DFT results

With DFT (PBE), we obtain for rhombohedral Sr2Cl2BrI (11-20) (R3m) (9.6 Å thick film) an IP of 6.59 eV.
Calculations on tetragonal SnF2 (001) (10.2 Å thick film) with DFT-LDA yield an IP of 5.72 eV.